Computed values

F/Si(111), coverage 5.2 F nm⁻², adsorbed on the clean 2×2 adatom/rest-atom reconstruction, 1.53 nm² slab cell; r²SCAN+rVV10 (remark: a rebuilt layer, which a real surface needn't reach; from a provisional projection); back-bond strength as mean ICOHP before modification, Si–Si bonds that stay intact at surface Si bonding to 1 added F -4.74 eV; mean ICOHP of the intact Si–Si back bonds after modification, for surface Si bonded to 1 added F -4.91 eV